| Crystal | Case | Method | Remark | Result |
|---|---|---|---|---|
| gaseous ZnEt(SH) | name: ethyl(sulfanyl)zinc | binary-encounter-Bethe (BEB) theory on G0W0 levels//ωB97X-D3(BJ) | not checked against measurements | total electron-impact ionization cross section Q$_{ion}$(10 eV) 0.129 Å²; total electron-impact ionization cross section Q$_{ion}$(12 eV) 0.858 Å²; total electron-impact ionization cross section Q$_{ion}$(15 eV) 2.48 Å²; total electron-impact ionization cross section Q$_{ion}$(20 eV) 5.45 Å²; total electron-impact ionization cross section Q$_{ion}$(30 eV) 9.60 Å²; total electron-impact ionization cross section Q$_{ion}$(50 eV) 12.8 Å² |
| gaseous SiH2Et | name: ethyldihydridosilicon | binary-encounter-Bethe (BEB) theory on G0W0 levels//ωB97X-D3(BJ) | not checked against measurements | total electron-impact ionization cross section Q$_{ion}$(10 eV) 0.266 Å²; total electron-impact ionization cross section Q$_{ion}$(12 eV) 0.635 Å²; total electron-impact ionization cross section Q$_{ion}$(15 eV) 1.88 Å²; total electron-impact ionization cross section Q$_{ion}$(20 eV) 4.44 Å²; total electron-impact ionization cross section Q$_{ion}$(30 eV) 7.92 Å²; total electron-impact ionization cross section Q$_{ion}$(50 eV) 10.3 Å² |
| gaseous GaMe2(hmds) | name: (bis(trimethylsilyl)amido)dimethylgallium | binary-encounter-Bethe (BEB) theory on G0W0 levels//ωB97X-D3(BJ) | not checked against measurements | total electron-impact ionization cross section Q$_{ion}$(10 eV) 0.217 Å²; total electron-impact ionization cross section Q$_{ion}$(12 eV) 1.47 Å²; total electron-impact ionization cross section Q$_{ion}$(15 eV) 5.40 Å²; total electron-impact ionization cross section Q$_{ion}$(20 eV) 14.6 Å²; total electron-impact ionization cross section Q$_{ion}$(30 eV) 27.1 Å²; total electron-impact ionization cross section Q$_{ion}$(50 eV) 36.6 Å² |
| gaseous TaMe5 | name: pentamethyltantalum | binary-encounter-Bethe (BEB) theory on G0W0 levels//ωB97X-D3(BJ) | not checked against measurements | total electron-impact ionization cross section Q$_{ion}$(10 eV) 0.250 Å²; total electron-impact ionization cross section Q$_{ion}$(12 eV) 1.34 Å²; total electron-impact ionization cross section Q$_{ion}$(15 eV) 4.12 Å²; total electron-impact ionization cross section Q$_{ion}$(20 eV) 9.70 Å²; total electron-impact ionization cross section Q$_{ion}$(30 eV) 17.0 Å²; total electron-impact ionization cross section Q$_{ion}$(50 eV) 22.2 Å² |
| gaseous MoCl2(NCMe) | name: (acetonitrile)dichloromolybdenum | binary-encounter-Bethe (BEB) theory on G0W0 levels//ωB97X-D3(BJ) | not checked against measurements | total electron-impact ionization cross section Q$_{ion}$(10 eV) 0.233 Å²; total electron-impact ionization cross section Q$_{ion}$(12 eV) 0.789 Å²; total electron-impact ionization cross section Q$_{ion}$(15 eV) 3.11 Å²; total electron-impact ionization cross section Q$_{ion}$(20 eV) 7.49 Å²; total electron-impact ionization cross section Q$_{ion}$(30 eV) 13.3 Å²; total electron-impact ionization cross section Q$_{ion}$(50 eV) 17.9 Å² |
| gaseous Sc(NH2)3 | name: triamidoscandium | binary-encounter-Bethe (BEB) theory on G0W0 levels//ωB97X-D3(BJ) | not checked against measurements | total electron-impact ionization cross section Q$_{ion}$(10 eV) 0.348 Å²; total electron-impact ionization cross section Q$_{ion}$(12 eV) 1.23 Å²; total electron-impact ionization cross section Q$_{ion}$(15 eV) 2.94 Å²; total electron-impact ionization cross section Q$_{ion}$(20 eV) 5.80 Å²; total electron-impact ionization cross section Q$_{ion}$(30 eV) 9.46 Å²; total electron-impact ionization cross section Q$_{ion}$(50 eV) 12.4 Å² |
| gaseous BBr3(NCMe) | name: (acetonitrile)tribromoboron | binary-encounter-Bethe (BEB) theory on G0W0 levels//ωB97X-D3(BJ) | not checked against measurements | total electron-impact ionization cross section Q$_{ion}$(10 eV) 0.242 Å²; total electron-impact ionization cross section Q$_{ion}$(12 eV) 2.20 Å²; total electron-impact ionization cross section Q$_{ion}$(15 eV) 5.61 Å²; total electron-impact ionization cross section Q$_{ion}$(20 eV) 10.7 Å²; total electron-impact ionization cross section Q$_{ion}$(30 eV) 17.3 Å²; total electron-impact ionization cross section Q$_{ion}$(50 eV) 21.8 Å² |
| gaseous MgH(vinyl) | name: hydrido(vinyl)magnesium | binary-encounter-Bethe (BEB) theory on Hartree-Fock orbitals with an ωB97M-V threshold | not checked against measurements | total electron-impact ionization cross section Q$_{ion}$(10 eV) 0.189 Å² |
| gaseous TeCl(NMe2) | name: chloro(dimethylamido)tellurium | binary-encounter-Bethe (BEB) theory on G0W0 levels//ωB97X-D3(BJ) | not checked against measurements | total electron-impact ionization cross section Q$_{ion}$(10 eV) 0.619 Å²; total electron-impact ionization cross section Q$_{ion}$(12 eV) 1.59 Å²; total electron-impact ionization cross section Q$_{ion}$(15 eV) 3.83 Å²; total electron-impact ionization cross section Q$_{ion}$(20 eV) 7.79 Å²; total electron-impact ionization cross section Q$_{ion}$(30 eV) 13.1 Å²; total electron-impact ionization cross section Q$_{ion}$(50 eV) 16.9 Å² |
| gaseous CrO2(NEtMe)2 | name: bis(ethylmethylamido)dioxochromium | binary-encounter-Bethe (BEB) theory on G0W0 levels//ωB97X-D3(BJ) | not checked against measurements | total electron-impact ionization cross section Q$_{ion}$(10 eV) 0.352 Å²; total electron-impact ionization cross section Q$_{ion}$(12 eV) 1.05 Å²; total electron-impact ionization cross section Q$_{ion}$(15 eV) 3.60 Å²; total electron-impact ionization cross section Q$_{ion}$(20 eV) 9.70 Å²; total electron-impact ionization cross section Q$_{ion}$(30 eV) 18.9 Å²; total electron-impact ionization cross section Q$_{ion}$(50 eV) 26.9 Å² |
| gaseous CoH(CO)2 | name: dicarbonylhydridocobalt | binary-encounter-Bethe (BEB) theory on G0W0 levels//ωB97X-D3(BJ) | not checked against measurements | total electron-impact ionization cross section Q$_{ion}$(10 eV) 0.219 Å²; total electron-impact ionization cross section Q$_{ion}$(12 eV) 0.722 Å²; total electron-impact ionization cross section Q$_{ion}$(15 eV) 1.47 Å²; total electron-impact ionization cross section Q$_{ion}$(20 eV) 3.05 Å²; total electron-impact ionization cross section Q$_{ion}$(30 eV) 6.00 Å²; total electron-impact ionization cross section Q$_{ion}$(50 eV) 8.86 Å² |